DFT results

monoclinic hafnium oxide, hafnium vacancy (V_Hf) by PBE0 (remark: the host may rearrange around v_Hf(-1)) -> metastable ε(2-/-) − Ev 2.49 eV